Formula; Space group; Case; Method; Remark; Result
Pd4Co3Sn2; C2/m; -; PET-OMat-S (machine-learned potential); -; bulk modulus B0 142 GPa
Ca2Au2Cu3; C2/m; uniaxially strained by +1.2% along [001]; SevenNet-0 (machine-learned potential); -; atomic volume 19 Å³/atom
ZrSnPtS6; P3m1; +1% biaxial strain parallel to (0001); MVS; -; electron effective mass m* 0.70 m_0
CdZn3O4; R-3m; -1% biaxial strain parallel to (0001); HSE; -; "absorption edge at α = 10 μm⁻¹ 3.696 eV; reflectance (589 nm) 13.62 %; index of refraction at 589 nm 2.170; optical extinction coefficient at a wavelength of 589 nm 0.001; index of refraction at 193 nm 2.157; optical extinction coefficient at a wavelength of 193 nm 0.694"
YLuO3; Pnma; +1.5% biaxial strain parallel to (100); GGA-PBEsol; -; "hole effective mass (harmonic mean over directions) 0.963 m_0; strain energy per atom 4.410 meV/atom; average in-plane normal stress (+ tensile, − compressive) 3.731 GPa"
InCuBi2O2S2; P-4m2; -; rev-vdW-DF2; -; E_f -0.7 eV per atom
CdAg3; Cmcm; -; PBEsol+D3(BJ); -; calculated band gap 0.0 eV
CaZn2O3; Immm; -; HSEsol; without LO-TO splitting; top zone-centre optical mode 659 cm⁻¹